gaseous PtI2⁻ (doublet, anion of: platinum diiodide) was studied in ωB97X-D3(BJ), where its Hirshfeld charge q(Pt) equals -0.13 e, its Hirshfeld charge q(I) per atom equals -0.43 e, its spin population (Hirshfeld) of the platinum atom equals 0.80 and its unpaired spin population on each iodine from Hirshfeld analysis equals 0.10.